Crystal, Space group, System, Method, Result
A15 V3Au, -, -2% uniaxial strain along [110], r2SCAN, calculated density 10.28 g/cm3; nearest-neighbor distance averaged over all atoms 2.480 Å; distance from vanadium to the closest atom in its first coordination shell 2.405 Å; maximum first-shell V–neighbour separation r_max 3.005 Å; mean transverse normal strain 0.716 %
CdZn2SeTe2, "P3m1, #156", -, PBEsol, calculated density 5.695 g/cm3; nearest-neighbor distance averaged over all atoms 2.599 Å; unit-cell parameter a 4.283 Å; lattice constant c 10.59 Å; mean distance between the cadmium site and the 4 closest atoms 2.714 Å
C10H6Cl2AuI4N2, P-1, -, r2SCAN+D3(BJ), calculated density 3.463 g/cm3; nearest-neighbor distance averaged over all atoms 1.465 Å; unit-cell parameter a 6.717 Å; b lattice parameter 8.589 Å; lattice constant c 8.860 Å; mean distance between the gold site and the 2 closest atoms 2.103 Å
Cs2FeF5, "P4/mmm, #123", -, r2SCAN, calculated density 3.961 g/cm3; nearest-neighbor distance averaged over all atoms 2.225 Å; unit-cell parameter a 6.585 Å; lattice constant c 4.028 Å; mean distance between the iron site and the 6 closest atoms 1.948 Å
SbIn3S4Te2, "Cm, #8", -, HSE06, calculated density 4.258 g/cm3; nearest-neighbor distance averaged over all atoms 2.535 Å; unit-cell parameter a 13.15 Å; b lattice parameter 7.622 Å; lattice constant c 8.263 Å; interaxial angle β in the conventional cell 126.9 deg
Ag5Al6, Immm, -, r2SCAN, calculated density 6.219 g/cm3; nearest-neighbor distance averaged over all atoms 2.699 Å; unit-cell parameter a 4.196 Å; b lattice parameter 7.162 Å; lattice constant c 12.46 Å; mean distance between the Ag site and its first-shell neighbors 2.919 Å
PbIBr2, "C2/m, #12", -, HSE06+D3, calculated density 4.241 g/cm3; nearest-neighbor distance averaged over all atoms 2.611 Å; unit-cell parameter a 7.430 Å; b lattice parameter 12.46 Å; lattice constant c 8.904 Å; interaxial angle β in the conventional cell 110.2 deg
HfTa2NbC3, "R3m, #160", -, r2SCAN, calculated density 12.45 g/cm3; nearest-neighbor distance averaged over all atoms 2.218 Å; unit-cell parameter a 3.150 Å; lattice constant c 31.17 Å; mean distance between the niobium site and the 3 closest atoms 2.198 Å
potassium hexafluorotantalate(V), "P42/mcm, #132", -, r2SCAN, calculated density 4.138 g/cm3; nearest-neighbor distance averaged over all atoms 1.994 Å; unit-cell parameter a 5.264 Å; lattice constant c 9.673 Å; mean distance between the potassium site and the 4 closest atoms 2.602 Å
SrLaCu2Ge12, "I4/mmm, #139", -, r2SCAN, calculated density 6.186 g/cm3; nearest-neighbor distance averaged over all atoms 2.596 Å; unit-cell parameter a 7.028 Å; lattice constant c 13.32 Å; mean distance between the germanium site and the 5 closest atoms 2.633 Å
Ni7Ir, P4/mmm, -, PBEsol, calculated density 11.36 g/cm3; nearest-neighbor distance averaged over all atoms 2.431 Å; unit-cell parameter a 4.170 Å; lattice constant c 5.067 Å; mean distance between the Ni site and its first-shell neighbors 2.525 Å
ScIrCoSi, F-43m, -, r2SCAN, calculated density 9.758 g/cm3; nearest-neighbor distance averaged over all atoms 2.617 Å; unit-cell parameter a 6.043 Å; mean distance between the silicon site and the 8 closest atoms 2.617 Å